Relaxed structures from a DFT study of the etch step *OH + *OH → *O + H2O(g) (H2O forming from OH and a neighbouring OH; once the site has reacted with 2 HF) on bare NiO(100)

They can include metastable forms and reference structures, such as a clean host or a free molecule. Learned potentials proposed many of the starting structures, and made any amorphous part.

A slab (F2H2Ni48O48), relaxed in r2SCAN+rVV10 with the first 32 atoms held:
100
Lattice="11.7369 0 0 0 11.7369 0 0 0 20" pbc="T T F"
O 1.479 1.464 6
O 4.413 1.464 6
O 7.348 1.464 6
O 10.282 1.464 6
Ni 0.016 2.931 6.016
Ni 2.951 2.931 6.016
Ni 5.885 2.931 6.016
Ni 8.819 2.931 6.016
O 1.479 4.398 6
O 4.413 4.398 6
O 7.348 4.398 6
O 10.282 4.398 6
Ni 0.016 5.865 6.016
Ni 2.951 5.865 6.016
Ni 5.885 5.865 6.016
Ni 8.819 5.865 6.016
O 1.479 7.332 6
O 4.413 7.332 6
O 7.348 7.332 6
O 10.282 7.332 6
Ni 0.016 8.799 6.016
Ni 2.951 8.799 6.016
Ni 5.885 8.799 6.016
Ni 8.819 8.799 6.016
O 1.479 10.266 6
O 4.413 10.266 6
O 7.348 10.266 6
O 10.282 10.266 6
Ni 0.016 11.733 6.016
Ni 2.951 11.733 6.016
Ni 5.885 11.733 6.016
Ni 8.819 11.733 6.016
Ni 10.262 1.457 8.05
O 8.798 2.934 8.05
O 2.922 0.019 8.066
O 11.733 0.002 8.076
Ni 1.448 1.452 8.059
Ni 4.404 1.465 8.057
Ni 7.335 1.461 8.054
O 0.029 2.936 8.087
O 2.898 2.925 8.09
O 5.868 2.928 8.051
Ni 1.476 4.41 8.059
Ni 4.402 4.404 8.051
Ni 7.333 4.4 8.055
Ni 10.261 4.397 8.056
O 0.006 5.842 8.064
O 2.928 5.859 8.075
O 5.87 5.867 8.055
O 8.803 5.866 8.053
Ni 1.47 7.333 8.055
Ni 4.404 7.335 8.058
Ni 7.333 7.333 8.056
Ni 10.266 7.335 8.053
O 2.941 8.801 8.051
O 5.87 8.803 8.052
O 8.796 8.795 8.051
O 11.726 8.798 8.051
Ni 1.463 10.265 8.056
Ni 4.403 10.264 8.052
Ni 7.335 10.265 8.056
Ni 10.264 10.263 8.056
O 5.864 11.733 8.053
O 8.795 11.731 8.054
O 4.419 1.451 10.113
O 7.324 1.457 10.112
O 10.22 1.476 10.072
Ni 3.032 2.945 10.139
Ni 5.876 2.931 10.096
Ni 8.76 2.93 10.096
Ni 11.606 2.918 10.127
O 4.422 4.386 10.075
O 7.318 4.403 10.112
O 10.223 4.412 10.11
Ni 5.857 5.871 10.104
Ni 8.766 5.87 10.1
Ni 11.668 5.913 10.099
O 1.424 7.344 10.077
O 7.32 7.332 10.113
O 10.239 7.336 10.105
O 4.424 7.367 10.102
Ni 2.912 8.795 10.098
Ni 5.861 8.804 10.102
Ni 8.773 8.796 10.102
Ni 11.722 8.802 10.1
O 10.218 10.23 10.101
O 1.48 10.255 10.079
O 4.401 10.262 10.105
O 7.32 10.267 10.113
Ni 2.968 11.686 10.104
Ni 5.869 11.728 10.101
Ni 8.781 11.727 10.103
Ni 2.993 5.94 10.197
Ni 11.652 11.658 10.193
O 1.581 1.54 10.279
O 1.326 4.32 10.275
H 1.203 1.194 11.216
H 1.698 4.664 11.211
F 0.395 0.453 12.013
F 2.512 5.405 12.014

A slab (F2H2Ni48O48), relaxed in r2SCAN+rVV10 with the first 32 atoms held:
100
Lattice="11.7369 0 0 0 11.7369 0 0 0 20" pbc="T T F"
O 1.479 1.464 6
O 4.413 1.464 6
O 7.348 1.464 6
O 10.282 1.464 6
Ni 0.016 2.931 6.016
Ni 2.951 2.931 6.016
Ni 5.885 2.931 6.016
Ni 8.819 2.931 6.016
O 1.479 4.398 6
O 4.413 4.398 6
O 7.348 4.398 6
O 10.282 4.398 6
Ni 0.016 5.865 6.016
Ni 2.951 5.865 6.016
Ni 5.885 5.865 6.016
Ni 8.819 5.865 6.016
O 1.479 7.332 6
O 4.413 7.332 6
O 7.348 7.332 6
O 10.282 7.332 6
Ni 0.016 8.799 6.016
Ni 2.951 8.799 6.016
Ni 5.885 8.799 6.016
Ni 8.819 8.799 6.016
O 1.479 10.266 6
O 4.413 10.266 6
O 7.348 10.266 6
O 10.282 10.266 6
Ni 0.016 11.733 6.016
Ni 2.951 11.733 6.016
Ni 5.885 11.733 6.016
Ni 8.819 11.733 6.016
O 8.795 2.935 8.05
Ni 10.264 4.399 8.046
O 8.799 5.874 8.048
O 2.946 8.795 8.049
O 2.927 0.02 8.065
Ni 1.445 1.454 8.065
Ni 4.405 1.466 8.058
Ni 7.337 1.464 8.055
Ni 10.262 1.456 8.053
O 0.013 2.922 8.092
O 2.907 2.932 8.089
O 5.865 2.935 8.056
Ni 1.455 4.388 8.061
Ni 4.406 4.404 8.058
Ni 7.338 4.401 8.054
O 2.924 5.849 8.073
O 0.02 5.854 8.064
O 5.867 5.868 8.056
Ni 1.472 7.336 8.06
Ni 4.408 7.336 8.053
Ni 7.336 7.336 8.055
Ni 10.268 7.336 8.053
O 5.868 8.801 8.054
O 8.798 8.795 8.051
O 11.735 8.792 8.053
Ni 1.466 10.268 8.052
Ni 4.404 10.268 8.052
Ni 7.336 10.266 8.056
Ni 10.267 10.263 8.055
O 5.865 11.735 8.053
O 8.792 11.727 8.052
O 11.734 11.735 8.073
O 4.427 1.459 10.114
O 7.327 1.462 10.109
O 10.207 1.455 10.07
Ni 5.892 2.933 10.102
Ni 8.784 2.933 10.097
Ni 3.049 2.961 10.136
O 4.437 4.416 10.118
O 7.333 4.402 10.111
O 10.236 4.444 10.062
Ni 2.99 5.949 10.127
Ni 5.883 5.876 10.104
Ni 8.783 5.873 10.096
Ni 11.688 5.925 10.097
O 7.325 7.338 10.114
O 10.252 7.342 10.105
O 1.453 7.354 10.113
O 4.416 7.355 10.113
Ni 2.921 8.815 10.094
Ni 5.866 8.809 10.103
Ni 8.779 8.798 10.101
Ni 11.725 8.813 10.102
O 10.222 10.226 10.095
O 1.488 10.253 10.064
O 4.405 10.266 10.105
O 7.32 10.266 10.112
Ni 2.966 11.699 10.106
Ni 5.874 11.733 10.101
Ni 8.785 11.728 10.105
Ni 11.594 2.922 10.186
Ni 11.659 11.658 10.191
O 1.599 1.557 10.259
O 1.577 4.525 10.255
H 1.225 1.222 11.199
H 1.191 4.164 11.192
F 0.466 0.371 11.985
F 0.4 3.456 11.99

A slab (F2H2Ni48O48), relaxed in r2SCAN+rVV10 with the first 32 atoms held:
100
Lattice="11.7369 0 0 0 11.7369 0 0 0 20" pbc="T T F"
O 1.479 1.464 6
O 4.413 1.464 6
O 7.348 1.464 6
O 10.282 1.464 6
Ni 0.016 2.931 6.016
Ni 2.951 2.931 6.016
Ni 5.885 2.931 6.016
Ni 8.819 2.931 6.016
O 1.479 4.398 6
O 4.413 4.398 6
O 7.348 4.398 6
O 10.282 4.398 6
Ni 0.016 5.865 6.016
Ni 2.951 5.865 6.016
Ni 5.885 5.865 6.016
Ni 8.819 5.865 6.016
O 1.479 7.332 6
O 4.413 7.332 6
O 7.348 7.332 6
O 10.282 7.332 6
Ni 0.016 8.799 6.016
Ni 2.951 8.799 6.016
Ni 5.885 8.799 6.016
Ni 8.819 8.799 6.016
O 1.479 10.266 6
O 4.413 10.266 6
O 7.348 10.266 6
O 10.282 10.266 6
Ni 0.016 11.733 6.016
Ni 2.951 11.733 6.016
Ni 5.885 11.733 6.016
Ni 8.819 11.733 6.016
Ni 10.262 1.46 8.048
O 8.797 2.939 8.049
O 5.867 5.873 8.05
O 2.937 8.795 8.049
O 2.923 0.014 8.067
O 11.73 0.001 8.07
Ni 1.454 1.455 8.058
Ni 4.404 1.464 8.063
Ni 7.333 1.464 8.055
O 0.025 2.939 8.078
O 2.912 2.92 8.089
O 5.867 2.932 8.057
Ni 1.475 4.388 8.059
Ni 4.4 4.398 8.052
Ni 7.33 4.401 8.054
Ni 10.26 4.404 8.056
O 0.01 5.848 8.072
O 2.913 5.853 8.068
O 8.801 5.869 8.055
Ni 1.462 7.335 8.062
Ni 4.401 7.334 8.052
Ni 7.332 7.335 8.055
Ni 10.265 7.336 8.055
O 5.865 8.8 8.055
O 8.795 8.796 8.051
O 11.73 8.794 8.057
Ni 1.462 10.269 8.056
Ni 4.4 10.266 8.052
Ni 7.334 10.266 8.056
Ni 10.264 10.266 8.056
O 5.866 11.73 8.052
O 8.794 11.733 8.055
O 4.433 1.428 10.109
O 7.323 1.462 10.109
O 10.221 1.491 10.066
Ni 5.868 2.934 10.104
Ni 8.76 2.933 10.096
Ni 11.614 2.949 10.101
O 4.417 4.444 10.069
O 7.315 4.402 10.111
O 10.219 4.415 10.108
Ni 2.954 5.923 10.106
Ni 5.86 5.875 10.099
Ni 8.758 5.875 10.101
Ni 11.652 5.941 10.125
O 4.394 7.346 10.106
O 7.314 7.34 10.114
O 1.452 7.351 10.117
O 10.233 7.351 10.11
Ni 2.913 8.808 10.097
Ni 5.854 8.804 10.1
Ni 8.77 8.805 10.103
Ni 11.718 8.822 10.105
O 10.219 10.238 10.098
O 1.479 10.26 10.075
O 4.398 10.258 10.104
O 7.318 10.267 10.112
Ni 2.963 11.694 10.106
Ni 5.871 11.726 10.104
Ni 8.784 11.735 10.104
O 1.528 1.558 10.237
Ni 3.067 2.927 10.226
Ni 11.656 11.679 10.191
O 1.33 4.507 10.273
H 1.201 1.232 11.192
H 1.716 4.17 11.212
F 0.399 0.439 12.003
F 2.543 3.486 12.032

A slab (F2H2Ni48O48), relaxed in r2SCAN+rVV10 with the first 32 atoms held:
100
Lattice="11.7369 0 0 0 11.7369 0 0 0 20" pbc="T T F"
O 1.479 1.464 6
O 4.413 1.464 6
O 7.348 1.464 6
O 10.282 1.464 6
Ni 0.016 2.931 6.016
Ni 2.951 2.931 6.016
Ni 5.885 2.931 6.016
Ni 8.819 2.931 6.016
O 1.479 4.398 6
O 4.413 4.398 6
O 7.348 4.398 6
O 10.282 4.398 6
Ni 0.016 5.865 6.016
Ni 2.951 5.865 6.016
Ni 5.885 5.865 6.016
Ni 8.819 5.865 6.016
O 1.479 7.332 6
O 4.413 7.332 6
O 7.348 7.332 6
O 10.282 7.332 6
Ni 0.016 8.799 6.016
Ni 2.951 8.799 6.016
Ni 5.885 8.799 6.016
Ni 8.819 8.799 6.016
O 1.479 10.266 6
O 4.413 10.266 6
O 7.348 10.266 6
O 10.282 10.266 6
Ni 0.016 11.733 6.016
Ni 2.951 11.733 6.016
Ni 5.885 11.733 6.016
Ni 8.819 11.733 6.016
Ni 4.403 1.453 8.046
Ni 7.33 1.454 8.038
O 0.005 2.93 7.99
O 5.851 2.932 8.048
Ni 4.402 4.409 8.046
Ni 7.331 4.407 8.039
O 5.855 5.881 8.048
Ni 4.399 7.337 8.049
Ni 4.398 10.26 8.049
O 5.855 11.716 8.047
O 0.007 0.009 8.068
O 2.92 0.012 8.077
O 8.812 0.003 8.067
Ni 1.425 1.496 8.059
Ni 10.295 1.504 8.108
O 2.92 2.931 8.063
O 8.789 2.93 8.072
Ni 1.424 4.366 8.059
Ni 10.295 4.356 8.109
O 2.919 5.849 8.076
O 0.006 5.854 8.067
O 8.813 5.859 8.065
Ni 1.465 7.327 8.059
Ni 7.342 7.33 8.054
Ni 10.266 7.326 8.055
O -0.001 8.799 8.055
O 2.933 8.798 8.057
O 5.869 8.798 8.054
O 8.804 8.799 8.054
Ni 1.467 10.271 8.059
Ni 7.342 10.267 8.054
Ni 10.266 10.272 8.054
O 7.262 1.419 10.066
O 4.418 1.452 10.112
Ni 3.065 2.93 10.056
Ni 5.865 2.93 10.094
Ni 8.604 2.931 10.109
O 4.415 4.407 10.111
O 7.26 4.44 10.067
Ni 2.996 5.943 10.128
Ni 5.864 5.882 10.092
Ni 8.764 5.868 10.12
Ni 11.691 5.908 10.091
O 1.452 7.348 10.12
O 7.326 7.342 10.112
O 10.251 7.344 10.112
O 4.408 7.357 10.116
Ni 2.913 8.799 10.098
Ni 5.872 8.8 10.099
Ni 8.787 8.799 10.098
Ni 11.716 8.799 10.1
O 4.404 10.239 10.117
O 1.449 10.254 10.119
O 7.326 10.257 10.113
O 10.252 10.251 10.113
Ni 2.995 11.656 10.129
Ni 5.863 11.714 10.09
Ni 8.766 11.729 10.121
Ni 11.69 11.69 10.091
O 1.596 1.345 10.177
O 10.237 1.378 10.184
O 1.588 4.524 10.176
O 10.235 4.481 10.186
H 1.232 1.841 10.951
H 1.234 4.022 10.951
Ni 10.666 2.93 11.377
F 0.734 2.933 11.982
F 8.883 2.928 12.056

A slab (F2Ni48O47), relaxed in r2SCAN+rVV10 with the first 32 atoms held:
97
Lattice="11.7369 0 0 0 11.7369 0 0 0 20" pbc="T T F"
O 1.479 1.464 6
O 4.413 1.464 6
O 7.348 1.464 6
O 10.282 1.464 6
Ni 0.016 2.931 6.016
Ni 2.951 2.931 6.016
Ni 5.885 2.931 6.016
Ni 8.819 2.931 6.016
O 1.479 4.398 6
O 4.413 4.398 6
O 7.348 4.398 6
O 10.282 4.398 6
Ni 0.016 5.865 6.016
Ni 2.951 5.865 6.016
Ni 5.885 5.865 6.016
Ni 8.819 5.865 6.016
O 1.479 7.332 6
O 4.413 7.332 6
O 7.348 7.332 6
O 10.282 7.332 6
Ni 0.016 8.799 6.016
Ni 2.951 8.799 6.016
Ni 5.885 8.799 6.016
Ni 8.819 8.799 6.016
O 1.479 10.266 6
O 4.413 10.266 6
O 7.348 10.266 6
O 10.282 10.266 6
Ni 0.016 11.733 6.016
Ni 2.951 11.733 6.016
Ni 5.885 11.733 6.016
Ni 8.819 11.733 6.016
O 8.782 2.915 8.043
Ni 1.454 4.398 7.988
Ni 10.257 4.398 8.029
O 8.782 5.88 8.042
O 0.002 0.002 8.065
O 2.929 0.002 8.064
Ni 1.454 1.48 8.085
Ni 4.406 1.452 8.05
Ni 7.333 1.456 8.055
Ni 10.277 1.474 8.07
O 0.006 2.939 8.096
O 2.936 2.934 8.061
O 5.862 2.925 8.057
Ni 4.404 4.398 8.058
Ni 7.331 4.398 8.051
O 0.006 5.856 8.096
O 2.937 5.861 8.061
O 5.862 5.87 8.057
Ni 1.454 7.316 8.085
Ni 4.406 7.344 8.05
Ni 7.334 7.34 8.055
Ni 10.277 7.321 8.07
O 0.002 8.793 8.065
O 2.928 8.793 8.064
O 5.868 8.807 8.056
O 8.809 8.798 8.06
Ni 1.463 10.266 8.061
Ni 4.395 10.266 8.06
Ni 7.343 10.266 8.057
Ni 10.275 10.266 8.062
O 5.867 11.725 8.057
O 8.808 11.734 8.061
F 1.669 4.399 10
O 10.132 4.398 9.994
Ni 11.722 0.015 10.111
O 4.412 1.433 10.119
O 1.462 1.508 10.148
O 7.318 1.452 10.117
O 10.251 1.466 10.129
Ni 3.011 2.85 10.097
Ni 5.865 2.925 10.1
Ni 8.754 2.927 10.085
O 4.396 4.399 10.121
O 7.294 4.397 10.106
Ni 3.011 5.946 10.096
Ni 5.866 5.87 10.101
Ni 8.754 5.869 10.085
O 1.461 7.289 10.149
O 7.319 7.344 10.118
O 10.251 7.33 10.13
O 4.413 7.362 10.119
Ni 2.908 8.808 10.108
Ni 5.862 8.813 10.102
Ni 8.793 8.801 10.106
Ni 11.723 8.781 10.111
O 1.447 10.267 10.12
O 4.385 10.266 10.118
O 7.332 10.267 10.116
O 10.265 10.266 10.118
Ni 2.908 11.725 10.109
Ni 5.862 11.72 10.102
Ni 8.793 11.732 10.107
Ni 11.608 2.994 10.288
Ni 11.608 5.801 10.287
F 0.105 4.393 11.805

A slab (F2Ni48O47), relaxed in r2SCAN+rVV10 with the first 32 atoms held:
97
Lattice="11.7369 0 0 0 11.7369 0 0 0 20" pbc="T T F"
O 1.479 1.464 6
O 4.413 1.464 6
O 7.348 1.464 6
O 10.282 1.464 6
Ni 0.016 2.931 6.016
Ni 2.951 2.931 6.016
Ni 5.885 2.931 6.016
Ni 8.819 2.931 6.016
O 1.479 4.398 6
O 4.413 4.398 6
O 7.348 4.398 6
O 10.282 4.398 6
Ni 0.016 5.865 6.016
Ni 2.951 5.865 6.016
Ni 5.885 5.865 6.016
Ni 8.819 5.865 6.016
O 1.479 7.332 6
O 4.413 7.332 6
O 7.348 7.332 6
O 10.282 7.332 6
Ni 0.016 8.799 6.016
Ni 2.951 8.799 6.016
Ni 5.885 8.799 6.016
Ni 8.819 8.799 6.016
O 1.479 10.266 6
O 4.413 10.266 6
O 7.348 10.266 6
O 10.282 10.266 6
Ni 0.016 11.733 6.016
Ni 2.951 11.733 6.016
Ni 5.885 11.733 6.016
Ni 8.819 11.733 6.016
Ni 1.447 4.388 8.015
Ni 1.456 1.468 8.066
Ni 4.402 1.459 8.053
Ni 7.336 1.464 8.059
Ni 10.272 1.468 8.056
O 0.005 2.944 8.089
O 5.86 2.932 8.058
O 8.792 2.932 8.059
O 2.92 2.95 8.078
Ni 4.397 4.396 8.064
Ni 7.334 4.398 8.057
Ni 10.267 4.391 8.061
O 0.012 5.857 8.076
O 2.918 5.851 8.071
O 5.858 5.866 8.062
O 8.793 5.875 8.052
Ni 1.463 7.33 8.065
Ni 4.404 7.338 8.051
Ni 7.332 7.335 8.057
Ni 10.261 7.336 8.053
O 2.932 8.792 8.061
O 5.865 8.799 8.056
O 8.799 8.8 8.056
O 11.735 8.793 8.059
Ni 1.464 10.268 8.057
Ni 4.401 10.266 8.057
Ni 7.334 10.268 8.055
Ni 10.268 10.269 8.059
O -0.001 11.727 8.06
O 2.94 11.729 8.052
O 5.866 11.733 8.056
O 8.794 11.728 8.051
Ni 11.717 0.006 10.112
O 1.503 1.441 10.085
O 4.411 1.45 10.109
O 10.211 1.42 10.076
O 7.316 1.468 10.112
Ni 2.971 2.848 10.121
Ni 5.864 2.929 10.104
Ni 8.796 2.933 10.112
O 4.36 4.396 10.128
O 7.307 4.396 10.113
O 10.223 4.45 10.08
F 1.516 4.463 10.145
Ni 2.996 5.942 10.105
Ni 5.863 5.864 10.105
Ni 8.765 5.868 10.1
Ni 11.627 5.918 10.114
O 1.448 7.299 10.126
O 7.314 7.339 10.116
O 4.404 7.354 10.115
O 10.239 7.362 10.111
Ni 2.912 8.813 10.104
Ni 5.858 8.81 10.104
Ni 8.777 8.811 10.102
Ni 11.714 8.813 10.104
O 1.448 10.255 10.113
O 4.389 10.262 10.116
O 7.318 10.267 10.114
O 10.256 10.264 10.112
Ni 2.915 11.717 10.099
Ni 5.859 11.73 10.103
Ni 8.779 11.732 10.1
Ni 11.637 2.857 10.294
F 0.087 3.05 12.108

A slab (F2Ni48O47), relaxed in r2SCAN+rVV10 with the first 32 atoms held:
97
Lattice="11.7369 0 0 0 11.7369 0 0 0 20" pbc="T T F"
O 1.479 1.464 6
O 4.414 1.464 6
O 7.348 1.464 6
O 10.282 1.464 6
Ni 0.016 2.931 6.016
Ni 2.951 2.931 6.016
Ni 5.885 2.931 6.016
Ni 8.819 2.931 6.016
O 1.479 4.398 6
O 4.414 4.398 6
O 7.348 4.398 6
O 10.282 4.398 6
Ni 0.016 5.865 6.016
Ni 2.951 5.865 6.016
Ni 5.885 5.865 6.016
Ni 8.819 5.865 6.016
O 1.479 7.332 6
O 4.414 7.332 6
O 7.348 7.332 6
O 10.282 7.332 6
Ni 0.016 8.799 6.016
Ni 2.951 8.799 6.016
Ni 5.885 8.799 6.016
Ni 8.819 8.799 6.016
O 1.479 10.266 6
O 4.414 10.266 6
O 7.348 10.266 6
O 10.282 10.266 6
Ni 0.016 11.733 6.016
Ni 2.951 11.733 6.016
Ni 5.885 11.733 6.016
Ni 8.819 11.733 6.016
Ni 1.471 1.474 8.017
O 0.009 0.008 8.068
O 2.914 0.006 8.079
Ni 4.396 1.47 8.064
Ni 7.331 1.464 8.057
Ni 10.266 1.465 8.062
O 0.004 2.912 8.076
O 2.915 2.916 8.089
O 5.871 2.93 8.061
O 8.805 2.929 8.059
Ni 1.474 4.395 8.063
Ni 4.394 4.393 8.058
Ni 7.331 4.397 8.059
Ni 10.265 4.403 8.054
O 2.93 5.872 8.059
O 5.871 5.868 8.052
O 8.8 5.866 8.056
O 11.725 5.871 8.052
Ni 1.465 7.331 8.057
Ni 4.399 7.328 8.059
Ni 7.333 7.33 8.055
Ni 10.267 7.332 8.058
O 2.931 8.804 8.058
O 5.867 8.798 8.057
O 8.801 8.799 8.056
O 11.734 8.807 8.062
Ni 1.468 10.268 8.064
Ni 4.404 10.262 8.053
Ni 7.335 10.263 8.058
Ni 10.261 10.261 8.052
O 5.871 11.724 8.053
O 8.806 11.732 8.062
F 1.39 1.397 10.143
O 4.415 1.41 10.083
O 7.331 1.465 10.113
O 10.28 1.465 10.123
Ni 5.84 2.928 10.112
Ni 8.77 2.932 10.103
Ni 11.665 3.013 10.115
O 1.398 4.42 10.081
O 4.428 4.443 10.078
O 7.322 4.393 10.112
O 10.227 4.411 10.111
Ni 2.913 5.855 10.111
Ni 5.854 5.868 10.1
Ni 8.773 5.868 10.103
Ni 11.717 5.88 10.101
O 1.453 7.344 10.113
O 4.381 7.334 10.112
O 7.32 7.331 10.115
O 10.249 7.336 10.117
Ni 2.916 8.785 10.103
Ni 5.854 8.787 10.103
Ni 8.773 8.789 10.104
Ni 11.718 8.785 10.105
O 4.4 10.237 10.109
O 10.234 10.244 10.116
O 1.454 10.3 10.125
O 7.324 10.26 10.117
Ni 3.006 11.679 10.124
Ni 5.867 11.73 10.1
Ni 8.769 11.734 10.105
Ni 11.636 11.658 10.098
Ni 3.007 3.004 10.295
F 2.818 2.808 12.108

A slab (F2Ni48O47), relaxed in r2SCAN+rVV10 with the first 32 atoms held:
97
Lattice="11.7369 0 0 0 11.7369 0 0 0 20" pbc="T T F"
O 1.479 1.464 6
O 4.413 1.464 6
O 7.348 1.464 6
O 10.282 1.464 6
Ni 0.016 2.931 6.016
Ni 2.951 2.931 6.016
Ni 5.885 2.931 6.016
Ni 8.819 2.931 6.016
O 1.479 4.398 6
O 4.413 4.398 6
O 7.348 4.398 6
O 10.282 4.398 6
Ni 0.016 5.865 6.016
Ni 2.951 5.865 6.016
Ni 5.885 5.865 6.016
Ni 8.819 5.865 6.016
O 1.479 7.332 6
O 4.413 7.332 6
O 7.348 7.332 6
O 10.282 7.332 6
Ni 0.016 8.799 6.016
Ni 2.951 8.799 6.016
Ni 5.885 8.799 6.016
Ni 8.819 8.799 6.016
O 1.479 10.266 6
O 4.413 10.266 6
O 7.348 10.266 6
O 10.282 10.266 6
Ni 0.016 11.733 6.016
Ni 2.951 11.733 6.016
Ni 5.885 11.733 6.016
Ni 8.819 11.733 6.016
Ni 1.464 1.463 7.992
Ni 4.405 1.464 8.031
O 5.884 2.945 8.045
O 5.883 11.719 8.045
O 2.916 0.007 8.096
Ni 7.336 1.464 8.051
Ni 10.261 1.463 8.056
O 2.916 2.921 8.096
O 8.805 2.937 8.057
O 11.728 2.928 8.057
Ni 1.478 4.383 8.082
Ni 4.391 4.386 8.072
Ni 7.335 4.406 8.055
Ni 10.262 4.409 8.051
O 0.003 5.861 8.064
O 2.931 5.859 8.065
O 5.859 5.863 8.061
O 8.8 5.872 8.057
Ni 1.47 7.332 8.061
Ni 4.393 7.332 8.063
Ni 7.326 7.332 8.057
Ni 10.274 7.332 8.061
O 0.003 8.804 8.064
O 2.931 8.804 8.065
O 5.859 8.8 8.06
O 8.8 8.791 8.056
Ni 1.479 10.28 8.082
Ni 4.391 10.278 8.072
Ni 7.334 10.257 8.055
Ni 10.262 10.254 8.051
O 8.804 11.727 8.057
O 11.728 11.735 8.057
F 1.242 1.462 10.005
O 4.512 1.463 9.997
O 7.35 1.464 10.106
O 10.248 1.463 10.116
Ni 5.885 2.936 10.086
Ni 8.772 2.936 10.099
Ni 11.628 3.009 10.09
O 1.447 4.353 10.144
O 4.393 4.396 10.131
O 7.324 4.41 10.118
O 10.231 4.428 10.119
Ni 2.91 5.845 10.11
Ni 5.842 5.867 10.107
Ni 8.774 5.878 10.102
Ni 11.728 5.873 10.109
O 1.457 7.333 10.12
O 4.376 7.331 10.119
O 7.31 7.332 10.116
O 10.259 7.332 10.119
Ni 2.91 8.819 10.11
Ni 5.842 8.796 10.106
Ni 8.773 8.785 10.102
Ni 11.728 8.791 10.109
O 10.23 10.236 10.119
O 1.447 10.312 10.144
O 4.394 10.269 10.131
O 7.324 10.254 10.118
Ni 5.885 11.728 10.086
Ni 8.771 11.728 10.099
Ni 11.628 11.654 10.089
Ni 3.039 0.061 10.29
Ni 3.039 2.866 10.293
F 2.81 1.468 11.809

A slab (F2Ni48O47), relaxed in r2SCAN+rVV10 with the first 32 atoms held:
97
Lattice="11.7369 0 0 0 11.7369 0 0 0 20" pbc="T T F"
O 1.479 1.464 6
O 4.413 1.464 6
O 7.348 1.464 6
O 10.282 1.464 6
Ni 0.016 2.931 6.016
Ni 2.951 2.931 6.016
Ni 5.885 2.931 6.016
Ni 8.819 2.931 6.016
O 1.479 4.398 6
O 4.413 4.398 6
O 7.348 4.398 6
O 10.282 4.398 6
Ni 0.016 5.865 6.016
Ni 2.951 5.865 6.016
Ni 5.885 5.865 6.016
Ni 8.819 5.865 6.016
O 1.479 7.332 6
O 4.413 7.332 6
O 7.348 7.332 6
O 10.282 7.332 6
Ni 0.016 8.799 6.016
Ni 2.951 8.799 6.016
Ni 5.885 8.799 6.016
Ni 8.819 8.799 6.016
O 1.479 10.266 6
O 4.413 10.266 6
O 7.348 10.266 6
O 10.282 10.266 6
Ni 0.016 11.733 6.016
Ni 2.951 11.733 6.016
Ni 5.885 11.733 6.016
Ni 8.819 11.733 6.016
Ni 1.447 1.454 8.015
O 0.005 0.009 8.088
O 2.921 0.017 8.078
Ni 4.398 1.462 8.064
Ni 7.334 1.464 8.057
Ni 10.268 1.456 8.061
O 0.013 2.923 8.076
O 2.917 2.916 8.071
O 5.859 2.932 8.061
O 8.793 2.94 8.052
Ni 1.463 4.396 8.065
Ni 4.404 4.404 8.052
Ni 7.332 4.4 8.058
Ni 10.261 4.401 8.053
O 2.932 5.859 8.06
O 5.866 5.864 8.056
O 8.799 5.866 8.056
O 11.735 5.858 8.058
Ni 1.464 7.333 8.057
Ni 4.401 7.332 8.058
Ni 7.334 7.333 8.055
Ni 10.269 7.335 8.059
O -0.001 8.794 8.06
O 2.939 8.794 8.053
O 5.866 8.799 8.056
O 8.794 8.793 8.05
Ni 1.457 10.271 8.066
Ni 4.401 10.261 8.053
Ni 7.336 10.267 8.058
Ni 10.271 10.27 8.055
O 5.859 11.735 8.058
O 8.792 11.735 8.06
F 1.518 1.531 10.146
O 4.36 1.462 10.129
O 7.308 1.462 10.113
O 10.225 1.515 10.079
Ni 5.864 2.93 10.104
Ni 8.766 2.934 10.099
Ni 2.997 3.008 10.104
Ni 11.627 2.984 10.114
O 1.448 4.366 10.127
O 4.404 4.42 10.116
O 7.314 4.405 10.117
O 10.239 4.427 10.111
Ni 2.912 5.88 10.103
Ni 5.858 5.876 10.103
Ni 8.777 5.877 10.102
Ni 11.714 5.879 10.103
O 1.448 7.321 10.114
O 4.39 7.328 10.117
O 7.318 7.333 10.114
O 10.256 7.33 10.113
Ni 2.916 8.783 10.099
Ni 5.859 8.796 10.102
Ni 8.779 8.798 10.1
Ni 11.717 8.808 10.112
O 1.503 10.245 10.085
O 10.211 10.223 10.075
O 4.411 10.253 10.11
O 7.316 10.27 10.112
Ni 2.972 11.651 10.12
Ni 5.864 11.732 10.103
Ni 8.795 11.736 10.112
Ni 11.638 11.658 10.296
F 0.094 0.12 12.109
